Calculated properties

P42/mnm IrO2(110) on Pnma SrIn2O4(001) was studied in r2SCAN+rVV10 with HSE06 band edges (remark: this method failed a lab check: a barrier's change between two metals on one substrate), where its barrier height Φ_Bn equals 1.17 eV and its barrier height Φ_Bp equals 2.32 eV.

Within r2SCAN+rVV10, hexagonal AlN(10-10) covered by δ-NbN(100) (remark: this method failed a lab check: work of separation) is found to have a work of separation W_sep of 1.75 J/m².

Within DFT (r2SCAN), sodium lanthanum oxide (I41/amd, No. 141) is found to have a net magnetization of 0.00 μ_B/atom.

cubic CaO(100) covered by hexagonal TaSi2(0001) was studied in r2SCAN+rVV10 (remark: this method failed a lab check: work of separation), where its work of separation W_sep equals 1.05 J/m².

Within DFT (r2SCAN), V2CrC3 (P-6m2, No. 187) is found to have a mean atomic volume of 9.0 Å³/atom.

cubic MgAl2O4(110) with a bcc W(110) overlayer was studied in r2SCAN+rVV10 with HSE06 band edges (remark: this method failed a lab check: a barrier's change between two metals on one substrate), where its barrier height Φ_Bn equals 3.00 eV and its barrier height Φ_Bp equals 4.27 eV.

V5AlC2 (Immm) was studied in DFT (r2SCAN), where its ΔE_f equals -0.44 eV atom⁻¹.

Within r2SCAN+rVV10, monoclinic Ga2Se3(010) covered by orthorhombic Hf3AlN(001) is found to have a closest atomic contact across the interface of 2.62 Å and an interfacial dipole energy of -0.675 eV.

orthorhombic InSbS3(001) with a fcc Al(100) overlayer was studied in r2SCAN+rVV10 with HSE06 band edges (remark: this method failed a lab check: a barrier's change between two metals on one substrate), where its barrier height Φ_Bn equals 0.710 eV and its barrier height Φ_Bp equals 1.44 eV.

Within r2SCAN+rVV10, cubic ZnS(110) covered by bcc Ta(110) (remark: this method failed a lab check: work of separation) is found to have a work of separation W_sep of 2.58 J/m².

PdHf3O8 (P2, No. 3) was studied in DFT (PBEsol), where its mass density equals 9.09 g/cm³ and its ΔE vs. competing phases equals 88 meV/atom.

Within DFT (r2SCAN), CaSi on Si(110) is found to have an interface energy per unit area of 0.565 J/m².

the Ir(001)–baddeleyite-type HfO2(−111) interface was studied in r2SCAN+rVV10 with HSE06 band edges, where its barrier height Φ_Bn equals 2.69 eV.

Within DFT (r2SCAN), FeB-type TiSi (Pnma) is found to have an energy liberated by reaction with solid Al of 0.09 eV per Al atom and a weight gain in the first step of aluminum uptake of 56.8 %.

Within r2SCAN+rVV10 with HSE06 band edges, the Re(0001)–ZnWO4(010) interface is found to have a barrier height Φ_Bn of 0.572 eV.

Within r2SCAN+rVV10, cubic CsAu(110) covered by cubic NaCl(100), fit 3 is found to have a work of separation W_sep of 0.260 J/m², a closest atomic contact across the interface of 3.17 Å and an interfacial dipole energy of 0.196 eV.